crystal	symmetry	method	result	observed
tetragonal CsNaHfO3	I4mm	hybrid DFT (HSE06)	computed least direct gap 5.66 eV	-
orthorhombic tungstic oxide (WO3)	Amm2	hybrid DFT (HSE06)	computed least direct gap 3.87 eV	WO3 (P21/c): smallest direct gap 3.5 eV (direct optical gap, photoelectrochemical)
triclinic tetraphosphorus heptoxide (P4O7)	P1	hybrid DFT (HSE06)	computed least direct gap 5.87 eV; density 2.13 g/cm³; energy above competing phases 79 meV/atom	-
trigonal Na2ThP2	P-3m1	hybrid DFT (HSE06)	computed least direct gap 2.24 eV	-